HISS predicts that Au3Cu (Pm-3m) (remark: doubtful: the k-mesh, or the interpolation on it, may be too coarse) has a mean density of states in a window of roughly ±0.2 eV centred on E$_F$ of 0.272 states/eV per atom and an average electron speed at the Fermi level of 10.12 10⁵ m/s.
DFT-PBEsol predicts that La2Al3Ge (P-6m2) has a (ρλ)_c of 26.20 10⁻¹⁶ Ω m².